With r²SCAN, we obtain for the (10$\bar{1}$) surface of ZrNb$_5$C$_6$ (C2/m) a surface energy σ of 1.60 J m-2.
With HSE06, we obtain for β-NaFeO2-type cadmium germanium nitride a calculated E$_g$ of 2.31 eV.
Calculations on Ti2InN (P63/mmc) with HSE06 yield a D$_{calc}$ of 6.60 g/cm^3 and a decomposition energy ΔE$_d$ (compound minus competing phases) of -57 meV/atom. Experiment gives it a density of 6.54 g/cm³ (theoretical density from lattice parameters).
With r2SCANh, we obtain for Rh$_2$WO$_6$ (P4$_2$/mnm) a calculated min. direct gap of 0.99 eV, a D$_{calc}$ of 8.38 g/cm^3 and a decomposition energy ΔE$_d$ (compound minus competing phases) of -10 meV/atom.